{"compound": "CuAl2 (copper dialuminide)", "space_group": "I4/mcm", "system": "randomly distributed substitutional Ta on Al sites, defect-to-lattice-site ratio 6.2:100, corresponding to 9% of the aluminum positions", "method": "DFT (PBEsol)", "typical nearest-neighbor distance d(Ta–Ta) [Å]": 3.92, "typical shortest Ta–Cu distance for each Ta atom [Å]": 2.66, "typical shortest Ta–Al distance for each Ta atom [Å]": 2.68, "typical nearest-neighbor distance d(Cu–Cu) [Å]": 2.40, "typical shortest Cu–Al distance for each Cu atom [Å]": 2.50, "typical nearest-neighbor distance d(Al–Al) [Å]": 2.71}